First-principles data

We ran r2SCAN on the (10-12) twin plane in WC-type WC (remark: not checked against measurements) and found that its separation work with plain, relaxed crystal surfaces as the final state is 6.82 J/m2 and its bulk cleavage energy on the grain boundary planes is 9.25 J/m2.
When a H-on-C substitution (H(C)) in 4H-SiC (4H, C k site, +1 charge state, off-center H, free-carrier scattering neglected, directionally averaged) is calculated with PBEsol (partly with r2SCAN force constants) + T-matrix and Boltzmann transport (remark: the same calculation in r2SCAN missed its lab check on dopants that give free carriers; the defect's scattering is probably a little low; from a small supercell, whose images affect the defect strongly; rough, as an atom is too loosely held to be harmonic), the phononic thermal conductivity at 300 K with 1 × 10¹⁷ defects per cubic centimeter is 421 W/mK, the kL (300 K, defect conc. 1e18 cm⁻³) is 390 W/mK, the κL at 300 K with 1 × 10¹⁹ defects/cm³ is 279 W/mK and the phonon thermal conductivity at 300 K and a defect density of 1 × 10²⁰ cm⁻³ is 119 W/mK.
We ran HSE06 on r2SCAN geometries on an O atom (neighbours Ga at 1.84 Å (which has 4 O), Zn at 1.88 Å (3 O), Ga at 1.98 Å (3 O); 3.1 Å from the defect) at an O vacancy (charge 0; the missing O was bonded to 1 Ga and 2 Zn; nearest metals Ga at 1.5 Å, Zn at 1.7 Å, Zn at 2.8 Å, In at 3.1 Å and Ga at 3.6 Å) in amorphous InGaZnO4 with a low mass density of 4.75 g cm⁻³ (remark: such values missed their lab check; a learned potential made the glass) and found that its ¹⁷O quadrupole coupling C_Q (eQV_zz/h) is 5.31 MHz and its EFG asymmetry parameter η is 0.39.
When a Ga atom (bonded to 4 O; 3.58 Å from the defect) at interstitial H (charge +1; as a hydroxyl; nearest metals Ga at 2.5 Å, Zn at 2.7 Å, In at 2.8 Å, Ga at 3.4 Å and Ga at 3.4 Å) in amorphous InGaZnO_x (In/Ga/Zn molar ratio 1/3/2) is calculated with HSE06 on r2SCAN geometries (remark: such values missed their lab check; a learned potential made the glass), the NQCC C_Q for Ga-71 is 21.5 MHz.